According to HISS, a normal As-As bond with an extra O atom near the Al<sub>2</sub>O<sub>3</sub>/GaAs(001) interface with As termination (1.0 Å into the GaAs from interface 1, the upper As-terminated (001) face of GaAs against Al2O3) (remark: one site in one model; the passivant doesn't stay bonded at the defect; includes a wider rearrangement of the stack; not checked against measurements) has an O binding energy E<sub>b</sub> (free-atom reference, positive if bound, E<sub>F</sub> at the GaAs CBM) of 6.30 eV.
According to r2SCAN meta-GGA, a Si DB (N_3 back-bonds) with added O, Si<sub>3</sub>N<sub>4</sub> on polar GaN, near-interface (1.0 Å into the amorphous Si3N4 from interface 2, the N face, (000-1), of GaN against Si3N4) (remark: one site in one model; the site was built around H, so may be tight; a lower structure may be missing; the passivant also bonds to other atoms; its rebonding leaves an atom further out short of a bond; not checked against measurements) has a binding energy E<sub>b</sub> referenced to an isolated O atom, positive for a bound state, with the defect charge unchanged at +1 of 5.35 eV and a binding energy relative to an isolated O atom (positive if bound) with the Fermi level at the valence band maximum of GaN of 5.35 eV.
According to HISS, a regular As-As bond with added O near the interface of Al2O3 on As-terminated In0.5Ga0.5As(001) (1.2 Å into the In0.5Ga0.5As from interface 1, the upper As-terminated (001) face of In0.5Ga0.5As against Al2O3) (remark: one site in one model; the passivant doesn't stay bonded at the defect; the defect moves or rebonds away from this site; not checked against measurements) has a binding energy with respect to free atomic oxygen for a mid-gap Fermi level in In<sub>0.5</sub>Ga<sub>0.5</sub>As (positive means favourable) of 5.13 eV and an O binding energy E<sub>b</sub> (free-atom reference, positive if bound, E<sub>F</sub> at the In<sub>0.5</sub>Ga<sub>0.5</sub>As CBM) of 5.97 eV.
At the HSE06 hybrid DFT level, a V_N–O complex near the Al<sub>2</sub>O<sub>3</sub>/GaN(0001) interface (4.1 Å into the GaN from interface 1, the Ga face, (0001), of GaN against Al2O3) (remark: one site in one model; not checked against measurements) shows a binding energy E<sub>b</sub> referenced to an isolated O atom, positive for a bound state, with the defect charge unchanged at +1 of 7.89 eV, a binding energy relative to an isolated O atom (positive if bound) with the Fermi level at the valence band maximum of GaN of 6.92 eV, a binding energy with respect to free atomic oxygen for a mid-gap Fermi level in GaN (positive means favourable) of 7.89 eV and an O binding energy E<sub>b</sub> (free-atom reference, positive if bound, E<sub>F</sub> at the GaN CBM) of 7.45 eV.